{"formula": "NaB₂F₇", "sg": "No. 7", "xc": "r2SCAN meta-GGA", "shear modulus μ [GPa]": 5.3}
{"formula": "DyReB₃", "sg": "No. 11", "xc": "DFT (PBE)", "shear modulus μ [GPa]": 146, "E [GPa]": 359}
{"formula": "β-YbAlB₄", "xc": "r2SCAN meta-GGA", "shear modulus μ [GPa]": 159, "E [GPa]": 366}
{"formula": "Rh₂MnIn", "sg": "No. 225", "xc": "r2SCAN meta-GGA", "shear modulus μ [GPa]": 82, "E [GPa]": 212}
{"formula": "Zr₃Cd", "sg": "No. 221", "xc": "r2SCAN meta-GGA", "shear modulus μ [GPa]": 47, "E [GPa]": 121}
{"formula": "W2FeNiSi2", "sg": "Cmcm", "case": "no spin", "xc": "r2SCAN meta-GGA", "shear modulus μ [GPa]": 174, "E [GPa]": 436}
{"formula": "EuHgPb", "sg": "No. 186", "xc": "r2SCAN+rVV10", "shear modulus μ [GPa]": 26.3, "E [GPa]": 67}
{"formula": "YThPSe3", "sg": "P21/m", "xc": "r2SCAN+rVV10", "shear modulus μ [GPa]": 42, "E [GPa]": 107}